Computed values

Compound; Space group; System; Method; Theoretical band gap [eV]
NiHf; No. 11; -; AM05; 0.00
Ag4SnSb; P4/mmm; +1% biaxial strain in the (110) plane; r2SCAN+SOC; 0.00